With DFT (r2SCAN), we obtain for the Ti6Sn2P (10-10) surface in P-62m, No. 189 (top layer Ti, then Sn) a direction-averaged surface stress (tensile positive) of 1.7 N/m.
Calculations on the SrPtAuSn2 (100) surface in P4/nmm, No. 129 (top layer SrPtAuSn2, then SrPtAuSn2) with DFT (r2SCAN) yield a direction-averaged surface stress (tensile positive) of 1.8 N/m.
With DFT (r2SCAN), we obtain for the Sr2La2MgRuO8 (010) surface in P-1, No. 2 (top layer a half-occupied layer of O, then SrLa, O, O, MgRuO2, O, O, SrLa, 2 O, SrLa, O, O, MgRuO2, O, O, SrLa, 2 O and SrLa) a direction-averaged surface stress (tensile positive) of -0.1 N/m.
Calculations on the L21 Au2ZrIn (110) surface (top layer Au2ZrIn, then Au2ZrIn) with DFT (r2SCAN) yield a direction-averaged surface stress (tensile positive) of 2.8 N/m.
With r2SCAN+rVV10, we obtain for the In3Te4 (10-14) surface in R-3m, No. 166 (top layer a half-occupied layer of In, then Te) a direction-averaged surface stress (tensile positive) of 0.5 N/m.
With r2SCAN+rVV10, we obtain for the ordered Y2AsTe0.5Se0.5 (001) surface in P2/m, No. 10 (top layer a half-occupied layer of TeSe, then 2 Y) a direction-averaged surface stress (tensile positive) of 0.7 N/m.
Calculations on a (110)-oriented surface of purple plague (AuAl2) (top layer AuAl2, then AuAl2) with DFT (r2SCAN) yield a direction-averaged surface stress (tensile positive) of 0.7 N/m.
Calculations on the (112) surface of Ni3Ge in I4/mmm (ending in Ni3Ge over Ni3Ge) with DFT (r2SCAN) yield a direction-averaged surface stress (tensile positive) of 3.6 N/m.
Calculations on the (210) surface of GeF3 in Fm-3m (ending in F over F and Ge2F2) with DFT (r2SCAN) yield a direction-averaged surface stress (tensile positive) of 0.7 N/m.
Calculations on the BaS (211) surface in Pm-3m, No. 221 (top layer BaS, then BaS) with r2SCAN+rVV10 yield a direction-averaged surface stress (tensile positive) of 0.6 N/m.
With DFT (r2SCAN), we obtain for the NbAs (0001) surface in P-6m2, No. 187 (top layer a half-occupied layer of As, then Nb) a direction-averaged surface stress (tensile positive) of 3.0 N/m.
With DFT (r2SCAN), we obtain for the full-Heusler ScPt2Sn (100) surface (top layer a half-occupied layer of Pt, then ScSn) a direction-averaged surface stress (tensile positive) of 1.5 N/m.
Calculations on the BaGa2H2 (10-11) surface in P-3m1, No. 164 (top layer H, then Ga) with DFT (r2SCAN) yield a direction-averaged surface stress (tensile positive) of 0.2 N/m.
With DFT (r2SCAN), we obtain for the (001) surface of Sr3In5 in Cmcm (ending in half a plane of SrIn over Sr) a direction-averaged surface stress (tensile positive) of 0.2 N/m.
With DFT (r2SCAN), we obtain for the CuAl2AsSe2 (100) surface in I-4m2, No. 119 (top layer CuAl2AsSe2, then CuAl2AsSe2) a direction-averaged surface stress (tensile positive) of 0.8 N/m.
Calculations on the TiRuSi (001) surface in Pnma, No. 62 (top layer Ti, then Si) with DFT (r2SCAN) yield a direction-averaged surface stress (tensile positive) of 1.2 N/m.